{"compound": "coesite (SiO2)", "method": "r²SCAN", "magnetic moment per atom [μB per atom]": 0.00}
{"compound": "LiCs3Ge9", "space_group": "P4", "method": "r²SCAN", "magnetic moment per atom [μB per atom]": 0.00}
{"compound": "SnCuSc", "space_group": "P6_3mc", "method": "r²SCAN+rVV10", "magnetic moment per atom [μB per atom]": 0.00}
{"compound": "AlCuHf7", "space_group": "Cmmm", "method": "r²SCAN", "magnetic moment per atom [μB per atom]": 0.00}
{"compound": "TaTiC", "space_group": "Pnma", "method": "r²SCAN", "magnetic moment per atom [μB per atom]": 0.00}
{"compound": "GaTa2Zr2B6", "space_group": "Cmmm", "method": "r²SCAN", "magnetic moment per atom [μB per atom]": 0.00}
{"compound": "Ga3Li3Te2S4", "space_group": "I-42d", "method": "r²SCAN", "magnetic moment per atom [μB per atom]": 0.00}
{"compound": "CsCl-type BeNi", "method": "r²SCAN", "magnetic moment per atom [μB per atom]": 0.00}
{"compound": "WV3B2", "space_group": "Amm2", "method": "r²SCAN", "magnetic moment per atom [μB per atom]": 0.00}
{"compound": "Bi3Ca4Sb", "space_group": "P3m1", "method": "PBEsol", "magnetic moment per atom [μB per atom]": 0.00}
{"compound": "ZnHf3N", "space_group": "Pm-3m", "method": "r²SCAN", "magnetic moment per atom [μB per atom]": 0.00}
{"compound": "V3Re4Co", "space_group": "Im-3m", "method": "r²SCAN", "magnetic moment per atom [μB per atom]": 0.29}
{"compound": "Ta6C5", "space_group": "P3_112", "method": "r²SCAN", "magnetic moment per atom [μB per atom]": 0.00}
{"compound": "Ta12Ni11B10", "space_group": "P-6m2", "method": "r²SCAN", "magnetic moment per atom [μB per atom]": 0.00}
{"compound": "Ta2ZrC2", "space_group": "Immm", "method": "r²SCAN", "magnetic moment per atom [μB per atom]": 0.00}
{"compound": "Al2IrNi4Ti", "space_group": "I4/mmm", "method": "r²SCAN", "magnetic moment per atom [μB per atom]": 0.00}
{"compound": "GaIrTi6", "space_group": "Pm-3", "method": "PBEsol", "magnetic moment per atom [μB per atom]": 0.00}
{"compound": "La3Ti4O12", "space_group": "R-3c", "method": "r²SCAN", "magnetic moment per atom [μB per atom]": 0.00}
{"compound": "HfGa5AcLa4SrO18", "space_group": "P3", "method": "r²SCAN", "magnetic moment per atom [μB per atom]": 0.00}
{"compound": "Fe2LaRaO5", "space_group": "P4/mmm", "method": "r²SCAN+U", "magnetic moment per atom [μB per atom]": 0.00}
{"compound": "Rh2CoFe4Mn", "space_group": "P4mm", "method": "r²SCAN", "magnetic moment per atom [μB per atom]": 2.38}
{"compound": "Ga2In4BeF8", "space_group": "I-4m2", "method": "r²SCAN+rVV10", "magnetic moment per atom [μB per atom]": 0.00}
{"compound": "Ga4Ti8N", "space_group": "P4/mbm", "method": "r²SCAN", "remark": "the magnetic order is undecided", "magnetic moment per atom [μB per atom]": 0.06}
{"compound": "La2ScAlO6", "space_group": "I4/m", "method": "r²SCAN", "magnetic moment per atom [μB per atom]": 0.00}